Computed values

MoTiSe4, two-dimensional structure
functional: revPBE
near-Fermi-level density of states (DOS, window half-width ≈ 0.2 eV): 0.572 states/eV per atom

ordered SnSe0.25Te0.75 in P4/mmm, no. 123
functional: LAK
remark: doubtful: it includes the strain energy of another functional's geometry
ΔH_f: -0.1 eV per atom

InAlO3 in R32, no. 155
functional: DFT (r2SCAN)
remark: doubtful: it includes the strain energy of another functional's geometry
ΔH_f: -2.5 eV per atom

La3FeAl2O9 in P4/mmm, +1% uniaxial strain along [001]
functional: PET-OMat-S (machine-learned potential)
volume per atom: 11 Å^3/atom

MgB2Br8 in P-3m1, no. 164
functional: PBE+D3(BJ)
remark: doubtful
directionally averaged hole effective mass (harmonic mean): 2.431 m0

21R-SiC, +1% equibiaxial strain in (0001)
functional: RPBE
conduction-band effective mass: 0.45 m0
experiment: unstrained SiC (phase not stated): electron mass = 0.6 m_e

WHfTe4, two-dimensional structure, keeping the WMoTe4 lattice
functional: DFT-PBE
near-Fermi-level density of states (DOS, window half-width ≈ 0.2 eV): 0.661 states/eV per atom

Ta2Se8I in I422, no. 97, +1.6% equibiaxial strain in (001)
functional: DFT-PBE
relative change in the (001) interplanar spacing: -0.148 %

GeIn3SbSe7 in P3m1, no. 156
functional: rev-vdW-DF2
volume per atom: 26 Å^3/atom

TaVO5 in C2/m, no. 12
functional: AM05
theoretical minimum direct energy gap: 1.699 eV

ordered BiBr1.5I1.5, two-dimensional structure, ε_yy = +4.8%, other strain components zero, y in-plane and ⊥ shortest lattice vector
functional: HSE06@PBE
remark: doubtful
ionisation energy: 7.4 eV

Li5AgO2S in P4/mmm, no. 123
functional: DFT-PBE
theoretical band gap: 2.6 eV

spinel MgLu2S4
functional: HSE06@PBE
theoretical minimum direct energy gap: 2.943 eV

L12-ordered NiPt3
functional: DFT (r2SCAN)
remark: doubtful
ΔH_f: -0.1 eV per atom

fcc Mg
functional: MEAM (force field)
B_0: 37 GPa
experiment: Mg (P63/mmc): bulk modulus = 35.6 GPa (polycrystal)

layered perovskite Sr2MoO4, +1.6% equibiaxial strain in (100)
functional: SevenNet-l3i5 (machine-learned potential)
volume per atom: 15 Å^3/atom